| formula | symmetry | method | shear modulus of elasticity [GPa] | Young's modulus E [GPa] |
|---|---|---|---|---|
| D022-TiGa3 | I4/mmm | DFT-PBEsol | 84 | 202 |
| Ca3PdGe3 | C2/m | r2SCAN+rVV10 | 41 | 102 |
| BaPt3In2 | P6/mmm | DFT-r2SCAN | 50 | 131 |
| Sc12Cu5In | Immm | DFT-r2SCAN | 37 | 96 |
| TcAl6 | Cmcm | DFT (LDA) | 72 | 179 |
| BaLa3Te4 | Cmmm | DFT-PBEsol | 25 | 65 |
| Gd2W4O15 | P-1 | DFT-r2SCAN | 34 | 88 |
| Sr(N3)2 | Fddd | r2SCAN+rVV10 | 20 | 52 |
| AgInGeS4 | I-4 | r2SCAN+rVV10 | 20 | 50 |
| Rh3PtH | Pm-3m | DFT-r2SCAN | 107 | 284 |
| Sr2La2O5 | Cmce | DFT-r2SCAN | 47 | 124 |
| NdFe2Si2 | I4/mmm | DFT-r2SCAN | 70 | 177 |